DFT-r2SCAN run on Zr9Ni8 (Immm), (010) facet, non-spin-polarized finished: surface energy σ = 1.6 J m⁻²
r²SCAN+rVV10 run on YPd2Bi (Fm-3m), (111) facet finished: surface energy σ = 1.2 J m⁻²
DFT-r2SCAN run on defect chalcopyrite ZnGa2Te4 (I-4), (101) surface finished: surface energy σ = 0.4 J m⁻²
DFT-PBE run on Cu3Au-type Pd3Pb, (221) facet finished: surface energy σ = 1.1 J m⁻²
DFT-r2SCAN run on DyLuS3 (Pnma), (301) facet finished: surface energy σ = 0.8 J m⁻²
DFT-r2SCAN run on Chevrel phase CaMo6S8, (01-12) facet finished: surface energy σ = 0.6 J m⁻²
DFT-PBE run on Cu3Sb4S8 (Pm), (10-2) facet finished: surface energy σ = 0.2 J m⁻²
DFT-PBE run on LuRh (Pm-3m), (111) facet finished: surface energy σ = 1.6 J m⁻²
DFT-PBE run on BaSb2 (Cmcm), (021) facet (remark: perhaps lowered by a distortion) finished: surface energy σ = 0.2 J m⁻²
r²SCAN+rVV10 run on CaRh2B2 (Fddd), (100) surface finished: surface energy σ = 2.0 J m⁻²
r²SCAN+rVV10 run on ThIrGe3 (I4mm), (112) facet finished: surface energy σ = 1.2 J m⁻²
DFT-PBE run on cubic Laves phase LaOs2, (110) facet finished: surface energy σ = 1.5 J m⁻²
r²SCAN+rVV10 run on LaLuGe (P4/nmm), (001) surface finished: surface energy σ = 0.8 J m⁻²
r²SCAN+rVV10 run on Ra2RuH6 (Fm-3m), (111) surface finished: surface energy σ = 0.5 J m⁻²
DFT-r2SCAN run on Zn4P6N12S (I-43m), (321) facet (remark: may be polar) finished: surface energy σ = 2.1 J m⁻²
DFT-r2SCAN run on tetragonal Ruddlesden-Popper Sr3Hf2O7, (110) facet finished: surface energy σ = 1.2 J m⁻²
DFT-r2SCAN run on Li2MoO4 (Fd-3m), (100) facet finished: surface energy σ = 0.5 J m⁻²
DFT-r2SCAN run on BaRu3Si2 (P6/mmm), (10-10) facet finished: surface energy σ = 1.9 J m⁻²
DFT-PBE run on CsLa2Au3Si3 (P-6m2), (0001) surface finished: surface energy σ = 0.3 J m⁻²
DFT-r2SCAN run on Pt2Si (Pnma), (100) surface finished: surface energy σ = 1.4 J m⁻²
r²SCAN+rVV10 run on CsBe2AlS4 (Ima2), (211) facet finished: surface energy σ = 0.4 J m⁻²
DFT-PBE run on Cs3Cu4Se4 (C2/m), (001) facet finished: surface energy σ = 0.1 J m⁻²
r²SCAN+rVV10 run on WC-type ZrTe, (10-11) facet finished: surface energy σ = 1.3 J m⁻²
r²SCAN+rVV10 run on Na3TaBr2F6 (P-1), (001) facet finished: surface energy σ = 0.2 J m⁻²
DFT-PBE run on Sr2Ir (I4/mcm), (101) facet (remark: perhaps lowered by a distortion) finished: surface energy σ = 0.4 J m⁻²
DFT-r2SCAN run on NbRuB (Pmma), (100) facet finished: surface energy σ = 3.0 J m⁻²
r²SCAN+rVV10 run on CsYZn2Se4 (C2/m), (001) facet finished: surface energy σ = 0.2 J m⁻²
DFT-r2SCAN run on BaPd2Si (Pnma), (010) facet finished: surface energy σ = 0.9 J m⁻²
DFT-r2SCAN run on CaAcPtGe (Amm2), (013) facet finished: surface energy σ = 0.9 J m⁻²
r²SCAN+rVV10 run on LaAg2 (Imma), (121) facet finished: surface energy σ = 1.1 J m⁻²
DFT-r2SCAN run on Sr3Pd2As3 (Cmcm), (010) facet finished: surface energy σ = 0.6 J m⁻²
DFT-r2SCAN run on TlPaO3 (Pm-3m), (100) surface finished: surface energy σ = 0.8 J m⁻²